[PBEsol+U+SOC] Li2MnSnSe4 (space group I-4), -3% biaxial strain in the (001) plane: net spin moment = 0.00 Bohr magnetons per atom
[SevenNet-0+D3(BJ) (machine-learned potential)] HgIn4Sb4S (space group #160): Voigt–Reuss–Hill shear modulus = 8.50 GPa, Hill-averaged Young's modulus = 23.82 GPa, C11 = 54.54 GPa, C12 = 34.29 GPa, C13 = 32.23 GPa, C33 = 57.68 GPa
[BEEF-vdW] V3S2 (space group #139), at 1.5 GPa: mean density of states in a window of roughly ±0.2 eV centred on EF = 0.697 states/eV per atom
[r2SCAN] Ba2SbBr (space group #166): effective mass of electrons = 0.43 mₑ
[r2SCAN] ScIrGa2 (space group #63), at 6 GPa: distance from Ir to its farthest first-shell neighbor = 2.922 Å, volume change = -4.188 %
[N12] SnPbSi2O8 (space group #10): hole effective mass mh* harmonically averaged over directions = 1.605 mₑ
[LDA] Zr2AlN (space group #160): mean density of states in a window of roughly ±0.2 eV centred on EF = 0.432 states/eV per atom, average vF = 4.117 10⁵ m/s
[PET-MAD-S 1.6 (machine-learned potential)] In5Al2As5Sb2 (space group R3m): Voigt–Reuss–Hill shear modulus = 25.08 GPa, Hill-averaged Young's modulus = 65.16 GPa, C11 = 91.90 GPa, C12 = 37.17 GPa, C13 = 31.11 GPa, C33 = 104.0 GPa